Calculated properties

zinc-blende GaN (#216) | PBE | incompressibility 172 GPa [lab value: GaN (wurtzite, P63mc): bulk modulus 187 GPa (high-pressure X-ray diffraction)]